Calculated properties

r2SCAN run on Ta5Ge3 (I4/mcm, #140), Ge–Ta antisite pair, charge: 0 finished: total energy change on exchanging the positions of two nearby atoms = 3.63 eV
r2SCAN+rVV10 run on 2H-gallium(II) sulfide, Ga–S antisite pair, charge: 0 (remark: ends as another defect, in which an exchanged atom lies far from the site that it was given) finished: total energy change on exchanging the positions of two nearby atoms = 5.98 eV
r2SCAN run on θ-alumina, Al–O antisite pair, charge: 0 (remark: ends as another defect, in which an exchanged atom lies far from the site that it was given) finished: total energy change on exchanging the positions of two nearby atoms = 13.49 eV
r2SCAN run on La4FeSb2S10 (Pbcm, #57), La–Sb antisite pair, charge: 0 finished: total energy change on exchanging the positions of two nearby atoms = 0.58 eV
r2SCAN run on junitoite (CaZn2Si2O7·H2O), Ca–Zn antisite pair, charge: 0 finished: total energy change on exchanging the positions of two nearby atoms = 2.09 eV
r2SCAN run on bismuth scandate (BiScO3) (Pnma, #62), Bi–Sc antisite pair, charge: 0 finished: total energy change on exchanging the positions of two nearby atoms = 1.80 eV
r2SCAN run on Hg2CdZnS4 (I-42m), Cd and Hg on each other's sites, charge: 0 finished: total energy change on exchanging the positions of two nearby atoms = -0.01 eV
r2SCAN+rVV10 run on ordered Mg0.5Hg0.5Se (R3m, #160), Hg–Mg antisite pair, charge: 0 finished: total energy change on exchanging the positions of two nearby atoms = -0.01 eV
r2SCAN run on strontium orthostannate (Sr2SnO4) (P4_2/ncm, #138), Sn–Sr antisite pair, charge: 0 finished: total energy change on exchanging the positions of two nearby atoms = 4.33 eV
r2SCAN+U run on sodium ferrite (NaFeO2) (P4_12_12, #92), Fe–Na antisite pair, charge: 0 finished: total energy change on exchanging the positions of two nearby atoms = 2.20 eV
r2SCAN run on InGaN2 (I-42d), Ga and In on each other's sites, charge: 0 finished: total energy change on exchanging the positions of two nearby atoms = 0.30 eV
r2SCAN run on L12 PtCu3, Cu–Pt antisite pair, charge: 0 finished: total energy change on exchanging the positions of two nearby atoms = 0.54 eV
r2SCAN run on barium zinc oxysulfide (BaZnOS) (Cmcm, #63), Ba–Zn antisite pair, charge: 0 (remark: ends as another defect, in which an exchanged atom lies far from the site that it was given) finished: total energy change on exchanging the positions of two nearby atoms = 4.56 eV
r2SCAN run on Sc7BCl12 (R3, #146), B–Sc antisite pair, charge: 0 (remark: ends as another defect, in which an exchanged atom lies far from the site that it was given) finished: total energy change on exchanging the positions of two nearby atoms = 8.53 eV
r2SCAN+rVV10 run on α-tin selenide, Se–Sn antisite pair, charge: 0 finished: total energy change on exchanging the positions of two nearby atoms = 2.97 eV
r2SCAN+rVV10 run on tetradymite-type Bi2Te2Se, Bi–Te antisite pair, charge: 0 finished: total energy change on exchanging the positions of two nearby atoms = 1.46 eV
r2SCAN run on BaAgF6 (P-1, #2), Ag–Ba antisite pair, charge: 0 (remark: ends as another defect, in which an exchanged atom lies far from the site that it was given) finished: total energy change on exchanging the positions of two nearby atoms = 3.42 eV
r2SCAN run on γ-TiCu (P4/nmm), Cu and Ti on each other's sites, charge: 0 finished: total energy change on exchanging the positions of two nearby atoms = 1.87 eV
r2SCAN run on chalcopyrite cadmium silicon arsenide, Cd–Si antisite pair, charge: 0 finished: total energy change on exchanging the positions of two nearby atoms = 1.82 eV
r2SCAN run on cristobalite-like boron phosphate, O–P antisite pair, charge: 0 (remark: ends as another defect, in which an exchanged atom lies far from the site that it was given) finished: total energy change on exchanging the positions of two nearby atoms = 13.85 eV
r2SCAN+rVV10 run on Rb4CdCl6 (R-3c, #167), Cd–Rb antisite pair, charge: 0 finished: total energy change on exchanging the positions of two nearby atoms = 1.27 eV
r2SCAN+rVV10 run on Ba2YGaS5 (P-1, #2), Ba–Y antisite pair, charge: 0 finished: total energy change on exchanging the positions of two nearby atoms = 1.68 eV
r2SCAN run on Ta3Zn2N (P4_132, #213), Ta–Zn antisite pair, charge: 0 finished: total energy change on exchanging the positions of two nearby atoms = 3.11 eV
r2SCAN run on SrBi(CO3)2 (C2/c, #15), Bi–Sr antisite pair, charge: 0 (remark: Another defect let the crystal relax to a form that is 5 meV per atom lower, so the crystal may be unstable, though in a metal so small a gain may come from the sampling of k-points) finished: total energy change on exchanging the positions of two nearby atoms = 1.16 eV